## Rb2LiScCl6 (Fm-3m)
r2SCAN+rVV10 results
formation energy: -2.42 eV atom⁻¹

## Ag₂HgSnTeSe₃ (Cm, monoclinic)
r2SCANh results
formation energy: -0.29 eV atom⁻¹

## Cu₂TiTe₃ (C2/m, monoclinic)
DFT (r2SCAN) results
formation energy: -0.49 eV atom⁻¹

## Zr₂Ag (I4/mmm, tetragonal)
DFT (r2SCAN) results
formation energy: -0.10 eV atom⁻¹

## KGdO₂ (R3̄m, rhombohedral)
DFT (r2SCAN) results
formation energy: -2.92 eV atom⁻¹

## Cd(OH)Br (P63mc)
HSE06+D3 results
formation energy: -1.08 eV atom⁻¹

## Hf6Rh7Ga16 (Fm-3m)
DFT (r2SCAN) results
formation energy: -0.65 eV atom⁻¹

## Lu2S3 (R-3c)
hybrid DFT (HSE06) results
formation energy: -2.23 eV atom⁻¹

## Li₂Ta₃N₅ (C2/m, monoclinic)
DFT (r2SCAN) results
formation energy: -1.30 eV atom⁻¹

## Ti₃IrO (Cmcm, orthorhombic)
vdW-DF-cx results
formation energy: -1.55 eV atom⁻¹

## MnZrO₃ (R3̄, rhombohedral)
r2SCAN+U results
formation energy: -3.05 eV atom⁻¹

## Sr₃WO₆ (P2₁/c, monoclinic)
hybrid DFT (HSE06) results
formation energy: -2.78 eV atom⁻¹

## La₃TlC (Pm3̄m, cubic)
DFT (r2SCAN) results
formation energy: -0.42 eV atom⁻¹

## ThRhC₂ (Amm2, orthorhombic)
DFT (r2SCAN) results
formation energy: -0.38 eV atom⁻¹

## Pt₆Cd₂B (Fm3̄m, cubic)
DFT (r2SCAN) results
formation energy: -0.39 eV atom⁻¹

## La₃SiSb (Pnma, orthorhombic)
r2SCAN+rVV10 results
formation energy: -0.97 eV atom⁻¹

## CdMoN₂ (P6₃/mmc, hexagonal)
DFT (r2SCAN) results
formation energy: -0.17 eV atom⁻¹

## AlAsO₃ (R3̄, rhombohedral)
r2SCAN+rVV10 results
formation energy: -2.34 eV atom⁻¹

## Sc₆FeTe₂ (P6̄2m, hexagonal), spin-unpolarized
DFT (r2SCAN) results
formation energy: -0.61 eV atom⁻¹

## Cs2Ag2F5 (P4/mmm)
r2SCAN+rVV10 results
formation energy: -2.08 eV atom⁻¹

## CaMnGe₂O₆ (C2/c, monoclinic)
r2SCAN+U results
formation energy: -2.33 eV atom⁻¹

## Ba₂GeTe₂Se₂ (P2₁/m, monoclinic)
r2SCAN+rVV10 results
formation energy: -1.38 eV atom⁻¹

## WAlSi (P3₂12, trigonal)
DFT (r2SCAN) results
formation energy: -0.25 eV atom⁻¹

## Sr₂Nb₂O₇ (Cmc2₁, orthorhombic)
DFT (r2SCAN) results
formation energy: -3.20 eV atom⁻¹